Simulation summary

## bare Mo(110), ordered monolayer of the amine C10H6F17N (R-NH2 → RNH2*, R = 1H,1H,2H,2H-perfluorodecyl), 2.86 molecules per nm², 1 per cell
rev-vdW-DF2 results
remark: this kind of calculation missed its lab check; such tilts were far too large
chain tilt with respect to the substrate normal: 47 deg

## clean copper (111) surface, ordered monolayer of the carboxylic acid C7HF5O2 (R-COOH → RCOO* + ½ H2, R = pentafluorophenyl), 2.6 × 10¹⁴ molecules/cm², 1 per cell
rev-vdW-DF2 results
remark: this kind of calculation missed its lab check; such tilts were far too large
chain tilt with respect to the substrate normal: 43 deg

## clean monoclinic WO3(001), ordered monolayer of the carboxylic acid C7H6O2 (R-COOH → RCOO* + H*, R = phenyl, H* on a surface anion), 1.84 × 10¹⁴ molecules/cm², 1 per cell
rev-vdW-DF2 results
remark: this kind of calculation missed its lab check; such tilts were far too large; protons moved, so the layer isn't quite the equation's product
chain tilt with respect to the substrate normal: 56 deg

## bare Au(111), ordered monolayer of the phosphonic acid C8H19O3P (R-PO(OH)2 → RPO3* + H2, R = octyl), 3.43 molecules per nm², 1 per cell
rev-vdW-DF2 results
remark: this kind of calculation missed its lab check; such tilts were far too large; without the herringbone reconstruction
chain tilt with respect to the substrate normal: 50 deg

## clean monoclinic HfO2(-111), ordered monolayer of the thiol C6HF5S (R-SH → RS* + H*, R = pentafluorophenyl, H* on a surface anion), 2.29 × 10¹⁴ molecules/cm², 1 per cell
rev-vdW-DF2 results
remark: this kind of calculation missed its lab check; such tilts were far too large
chain tilt with respect to the substrate normal: 52 deg

## adsorbate-free α-Al2O3(0001), ordered monolayer of the phosphonic acid C8H19O3P (R-PO(OH)2 → RPO3H* + H*, R = octyl, H* on a surface anion), 5.11 × 10¹⁴ molecules/cm², 1 per cell
rev-vdW-DF2 results
remark: this kind of calculation missed its lab check; such tilts were far too large; protons moved, so the layer isn't quite the equation's product; includes a rearrangement of the surface
chain tilt with respect to the substrate normal: 33 deg

## clean ruthenium (0001) surface, ordered monolayer of the sulfonic acid C4H10O3S (R-SO3H → RSO3* + ½ H2, R = butyl), 3.17 × 10¹⁴ molecules/cm², 1 per cell
rev-vdW-DF2 results
remark: this kind of calculation missed its lab check; such tilts were far too large
chain tilt with respect to the substrate normal: 77 deg

## pristine (111) face of Cu2O, ordered monolayer of the carboxylic acid C13H23F3O2 (R-COOH → RCOO* + H*, R = 12,12,12-trifluorododecyl, H* on a surface anion), 3.23 × 10¹⁴ molecules/cm², 1 per cell
rev-vdW-DF2 results
remark: this kind of calculation missed its lab check; such tilts were far too large; a non-stoichiometric surface may be more stable; protons moved, so the layer isn't quite the equation's product; includes a rearrangement of the surface
chain tilt with respect to the substrate normal: 53 deg

## bare Ag(111), ordered monolayer of the thiol C6H5F9S (R-SH → RS* + ½ H2, R = 1H,1H,2H,2H-perfluorohexyl), 2.78 molecules per nm², 1 per cell
rev-vdW-DF2 results
remark: this kind of calculation missed its lab check; without the metal adatoms that real thiolates bind; such tilts were far too large
chain tilt with respect to the substrate normal: 54 deg

## bare (101)-oriented anatase TiO2 substrate, ordered monolayer of the thiol C8H18S (R-SH → RS* + H*, R = octyl, H* on a surface anion), 2.58 × 10¹⁴ molecules/cm², 1 per cell
rev-vdW-DF2 results
remark: this kind of calculation missed its lab check; such tilts were far too large; protons moved, so the layer isn't quite the equation's product
chain tilt with respect to the substrate normal: 63 deg

## clean cobalt (0001) surface, ordered monolayer of the sulfonic acid C12H26O3S (R-SO3H → RSO3* + ½ H2, R = dodecyl), 3.17 × 10¹⁴ molecules/cm², 1 per cell
rev-vdW-DF2 results
remark: this kind of calculation missed its lab check; such tilts were far too large
chain tilt with respect to the substrate normal: 51 deg

## clean tungsten (110) surface, ordered monolayer of the alkyne C12H5F17 (R-C≡CH → RCC* + ½ H2, R = 1H,1H,2H,2H-perfluorodecyl), 2.36 × 10¹⁴ molecules/cm², 1 per cell
rev-vdW-DF2 results
remark: this kind of calculation missed its lab check; such tilts were far too large
chain tilt with respect to the substrate normal: 52 deg

## clean platinum (111) surface, ordered monolayer of the thiol C6H6S (R-SH → RS* + ½ H2, R = phenyl), 3.75 × 10¹⁴ molecules/cm², 1 per cell
rev-vdW-DF2 results
remark: this kind of calculation missed its lab check; such tilts were far too large
chain tilt with respect to the substrate normal: 40 deg